We ran PBEsol on BaPbZr2O6 [P4/mmm] (remark: doubtful) and found that its cell volume per atom is 14.4 A^3/atom.

We ran PBE+U on PbCd2V2O8 [R-3m] and found that its cell volume per atom is 13.8 A^3/atom.